DFT results

Formula & Symmetry & Functional & Calculated smallest valence-to-conduction band gap at the same k-point [eV] \\
\hline
Mg2Cd3ZnTe6 & #21 & r²SCAN & 1.805 \\